Simulation summary

## amorphous SiO2 surface model (OH coverage = 4.1 nm⁻²), band of the scissor of CH2 bonded to C and N (mixed with the antisymmetric deformation of CH3 bonded to C; antisymmetric deformation of CH3 bonded to N; one mode per cell) at the reacting site before the step (O)2Hf(NEtMe)2* + H2O → (O)2Hf(NEtMe)(OH)* + HNEtMe (earlier: Hf(NEtMe)4 binds at O-H and loses NEtMe as HNEtMe, then the grafted group loses NEtMe as HNEtMe to another O-H), 1.5 nm² cell
r²SCAN+rVV10 results
remark: such values missed their lab check in r2SCAN+rVV10; one small patch, and a learned potential made the glass
harmonic wavenumber: 1506 cm^-1